First-principles data

As measured, CrF3 (hexagonal, R-3c) has a formation enthalpy of -1159 kJ/mol (298 K). r2SCAN+U predicts that CrF$_{3}$ in Im$\bar{3}$ has an E$_{form}$ of -3.00 eV/atom.
DFT-r2SCAN gives spinel Y2CdS4 in Fd-3m a bulk modulus B$_{0}$ of 68 GPa.